{"formula": "Ti(C₂H₄)I₃ adsorbed on the Al-terminated (110) surface of γ-TiAl", "xc": "optB88-vdW//rev-vdW-DF2", "remark": "the same calculation in rev-vdW-DF2 missed its lab check; some starts fell apart, so it may be short-lived", "formation energy relative to Ti(s), CH₄(g), HI(g) and H₂(g) [eV]": -3.99}
{"formula": "single N-for-O substitution in an amorphous oxide with cation composition In:Ga:Zn = 2:3:1", "case": "O site, d(O–Ga) = 1.86, 2.06 Å and d(O–In) = 2.20, 2.23 Å in the pristine structure", "xc": "HISS", "remark": "a learned potential made the glass; not checked against measurements, and a related check on crystals missed; one site in one model", "incorporation energy of ½N₂ into the O vacancy (initial charge 0, final charge -1, Fermi energy at the CBM, negative if exothermic) [eV]": -1.41, "incorporation energy of ½N₂ into the O vacancy (initial charge +2, final charge -1, Fermi energy at the CBM, negative if exothermic) [eV]": -2.76}